cubic ZrC (zirconium carbide) [Fm-3m], cobalt impurity atoms dissolved, chemical-potential range limited by precipitation of the pure elements or by vacancies forming spontaneously, without other compounds as competing phases; PBEsol on r2SCAN geometries (remark: the same calculation in r2SCAN missed its lab check; this route is in doubt); Zr-rich equilibrium activation enthalpy of diffusion via V_Zr, with its most stable site as the zero of energy: 10.50 eV; activation energy for Zr-vacancy-mediated diffusion at equilibrium under C-rich conditions, referenced to the most stable site: 8.23 eV
ZrB2 [P6/mmm], dissolved Zn, rich limits set by the pure elements or spontaneous vacancies, ignoring other compounds; optB86b-vdW on r2SCAN geometries (remark: the same calculation in r2SCAN missed its lab check; may not be converged with the cell's size; this route is in doubt); Zr-rich equilibrium activation enthalpy of diffusion via V_Zr, with its most stable site as the zero of energy: 13.29 eV; activation energy for Zr-vacancy-mediated diffusion at equilibrium under B-rich conditions, referenced to the most stable site: 6.81 eV